Task: estimate the one-shot HSE06 on r²SCAN+rVV10 orbitals and geometries result for a free-standing (111) film of 8 cation layers cut from cubic (Fm-3m) HfO2 (bare, held to its symmetry) (remark: this method missed its lab check; keeps its phase only while its symmetry is held; the k-mesh can miss a band edge).
Answer: ionisation energy (from the bulk band edge, mean of both faces) 7.90 eV

Q: What does r²SCAN+rVV10 give for a polar o-phase (Pca21) Hf0.5Zr0.5O2 (111) film with 5 layers of metal ions and vacuum on both sides (polar direction c, Hf/Zr/Hf/Zr plane sequence, each surface loses 2 O and gains as many NH per 45 Å² cell) (remark: not checked against measurements; sensitive to the arrangement of H; the k-mesh can miss a band edge)?
A: The ionisation energy (polarization's positive face) is 4.72 eV, the ionisation energy (polarization's negative face) is 6.21 eV, the electron affinity (polarization's positive face) is 1.59 eV, the electron affinity (polarization's negative face) is 3.07 eV and the calculated band gap (counting any surface states) is 3.14 eV.

Q: What does one-shot HSE06 on r²SCAN+rVV10 orbitals and geometries give for a free-standing (110) film of 8 cation layers cut from polar orthorhombic (Pca21) ZrO2 (polar axis c, 1×2 cell, bare) (remark: not checked against measurements; the k-mesh can miss a band edge)?
A: The ionisation energy (mean of both faces) is 6.58 eV, the electron affinity (mean of both faces) is 1.40 eV and the calculated band gap (counting any surface states) is 5.18 eV.

Task: estimate the one-shot HSE06 on r²SCAN+rVV10 orbitals and geometries result for a freestanding (100)-oriented film of θ-phase Al2O3 (C2/m, 6 cation layers thick) (indexed with a = 11.8 Å, b = 2.9 Å, c = 5.6 Å, slab cell relaxed in plane, per-area values normalized to the as-cut area, no adsorbates) (remark: not checked against measurements; the k-mesh can miss a band edge).
Answer: ionisation energy (mean of both faces) 8.03 eV, electron affinity (mean of both faces) 1.74 eV and calculated band gap (counting any surface states) 6.29 eV

Q: What does r²SCAN+rVV10 give for a substrate-free TiO2 film (tetragonal rutile, P42/mnm) with (100) orientation and 6 layers of cations (2×2 slab, coverage of 1 NH3 per 54 Å² on each face) (remark: not checked against measurements; sensitive to the arrangement of H; the k-mesh can miss a band edge)?
A: The ionisation energy (mean of both faces) is 6.67 eV, the electron affinity (mean of both faces) is 4.12 eV and the calculated band gap (counting any surface states) is 2.55 eV.

Q: What does one-shot HSE06 on r²SCAN+rVV10 orbitals and geometries give for a free-standing (10-10) film of 6 cation layers cut from α (corundum, R-3c) Ga2O3 (indexed on a 5.0 × 5.0 × 13.4 Å cell, bare) (remark: not checked against measurements; the k-mesh can miss a band edge)?
A: The ionisation energy (mean of both faces) is 8.17 eV, the electron affinity (mean of both faces) is 4.36 eV and the calculated band gap (counting any surface states) is 3.81 eV.

Q: What does one-shot HSE06 on r²SCAN+rVV10 orbitals and geometries give for an m-HfO2 (-111) slab in vacuum (P21/c, 6 cation layers) (bare, doped with 1 Ti for Hf per 44 Å² cell, dopants in the second cation layer) (remark: not checked against measurements; the k-mesh can miss a band edge)?
A: The ionisation energy (face near the dopants) is 7.57 eV, the ionisation energy (far face) is 7.53 eV, the electron affinity (face near the dopants) is 2.89 eV, the electron affinity (far face) is 2.85 eV and the calculated band gap (counting any surface states) is 4.68 eV.

Q: What does r²SCAN+rVV10 give for a free-standing (110) film of 11 cation layers cut from zinc blende (F-43m) GaN (orientation given in the axes of a 4.5 × 4.5 × 4.5 Å cell, both faces clean) (remark: the same calculation in HSE06 missed its lab check; the k-mesh can miss a band edge)?
A: The ionisation energy (from the bulk band edge, mean of both faces) is 6.15 eV.